vdW-DF3-opt1 gives L12 Au3Cu a mean Fermi velocity of 8.482 10⁵ m/s.
DD-r2SCANH gives C5FeO5 [#15] a calculated band gap of 6.8 eV.
BEEF-vdW predicts that Cr2Co3Sn2 [#160] has a net moment of 0.7 μB per atom.
PBEsol gives ZnAg2SiTe3S [P1] (remark: without LO-TO splitting) a top optical phonon of 434 cm⁻¹.
DD-r2SCANH predicts that C3I3Sb3 [R-3c] (at 3 GPa) has a calculated band gap of 1.4 eV.
HSE06 predicts that YLuH2O2S2 [Pm] (+1.2% biaxial strain in the (001) plane) has a mean electron mass of 1.28 electron masses.
DD-RSH-CAM gives Cu3NbSe3Te [#160] an onset of strong absorption (10 per μm) of 3.172 eV, a reflectance at 589 nm of 24.01 %, a refractive index at 589 nm of 2.921, an extinction coefficient at 589 nm of 0.000, a refractive index at 193 nm of 2.145 and an extinction coefficient at 193 nm of 1.378.
WC predicts that 9R-ZnS [#160] has a calculated smallest direct gap of 2.325 eV. In the lab, ZnS (cubic, F-43m) shows a band gap of 3.68 eV (298 K).
GFN1-xTB (tight binding) gives CuPt-ordered Ga2PAs [R3m] (at 0.5 GPa) a lowest optical phonon at the zone centre (negative if imaginary) of 58.19 cm⁻¹.
PET-OMat-S (machine-learned potential) predicts that Zr4BN3 [#221] (pressurized to 2 GPa) has a volume of 13 Å³ per atom.
HSE06 gives TiVSTe3 [#156] (remark: doubtful: it includes the strain energy of another functional's geometry) an energy of formation of -0.8 eV per atom.
r²SCAN gives Y4HfAu5 [#123] (remark: doubtful) a density of states within about 0.2 eV of the Fermi level of 0.730 states/eV per atom.
r²SCAN predicts that ZrNbSi [#189] has a density of 6.498 g/cm³, a mean distance to the nearest neighbour of 2.700 Å, a lattice constant a of 7.089 Å, a lattice constant c of 3.738 Å and a mean distance from the Nb site to its 12 nearest neighbours of 2.951 Å.
Stillinger-Weber (force field) gives CdZn2HgTe4 [I-4] a bulk modulus of 48 GPa.
SevenNet-l3i5+D3(BJ) (machine-learned potential) gives C4H12Br6O4Ta2 [#2] ((001) biaxial strain, ε = -3%) (remark: doubtful: it relaxed to a cell whose proportions differ from the given one's by over 8%) an energy relative to the unstrained cell of 2.774 meV/atom and a mean in-plane stress, positive in tension of -1.095 GPa.
HSE06 predicts that Cu4AlGa2BS8 [C2] (-1% biaxial strain in the (001) plane) has a lattice constant a of 7.370 Å, a lattice constant b of 10.03 Å, a lattice constant c of 7.531 Å, a density of 4.105 g/cm³, a mean distance to the nearest neighbour of 2.162 Å and a shortest distance from B to its first shell of neighbours of 1.954 Å.
r²SCAN gives L12 FePd3 (pressurized to 7.5 GPa) (remark: doubtful) a mean Fermi velocity of 3.808 10⁵ m/s.
HSEsol predicts that Nb5Cu2 [I4/mmm] has a density of states within about 0.2 eV of the Fermi level of 0.703 states/eV per atom.
r2SCAN+D3(BJ) predicts that C4H4I2HgN2 [C2/c] has a calculated smallest direct gap of 2.145 eV.
HSE06+D3 gives BiAsS3 [#160] a calculated smallest direct gap of 1.397 eV.
optPBE-vdW predicts that Ba2Zn7Cd [#115] has an energy of formation of -0.3 eV per atom.
B3PW91 predicts that Ga3AlPAs3 [#156] has a calculated smallest direct gap of 2.058 eV.
r2SCAN+D3(BJ) predicts that C6H8N2 [#14] (pressurized to 4.5 GPa) has a lattice constant a of 5.016 Å, a lattice constant b of 4.610 Å, a lattice constant c of 10.16 Å, a density of 1.592 g/cm³, a mean distance to the nearest neighbour of 1.147 Å and a shortest distance from N to its first shell of neighbours of 1.327 Å.
WC+SOC predicts that Pt5Zn [#123] has a calculated band gap of 0.0 eV.
r²SCAN predicts that PbCdSn2Te4 [#10] has a bulk modulus of 45 GPa.
r²SCAN gives PdCu2Si [#38] (remark: doubtful) a mean Fermi velocity of 7.127 10⁵ m/s.
PBEsol predicts that LaSF [#129] ((001) biaxial strain, ε = -0.5%) has a lattice constant a of 3.985 Å, a lattice constant c of 6.939 Å, a density of 5.726 g/cm³, a mean distance to the nearest neighbour of 2.672 Å, a shortest distance from La to its first shell of neighbours of 2.554 Å and a longest distance from La to its first shell of neighbours of 2.554 Å. Experimentally, unstrained LaSF (PbClF type, P4/nmm) has a = 4.02, c = 6.99 Å. Experimentally, unstrained LaSF (tetragonal PbFCl type, P4/nmm) has a density of 5.581 g/cm³ (X-ray density).
BLYP predicts that Ba2ScFeO6 [#123] (spiral order, spins rotating in 120° steps) has a largest spin moment on one atom of 2.565 μB.
PET-OMat-S (machine-learned potential) gives Mo2CoNi2Si4 [#156] (remark: without LO-TO splitting) a top optical phonon of 370 cm⁻¹.
PET-OMAD-S (machine-learned potential) predicts that SrCaY4O8 [#38] ((001) biaxial strain, ε = -1.2%) has a volume of 14 Å³ per atom.
r²SCAN gives Cd7BeS6Se2 [#156] ((11-20) biaxial strain, ε = -2%) a volume of 25 Å³ per atom.
HSE06 gives RuPb2 [P4/mmm] a density of states within about 0.2 eV of the Fermi level of 0.359 states/eV per atom and a mean Fermi velocity of 6.320 10⁵ m/s.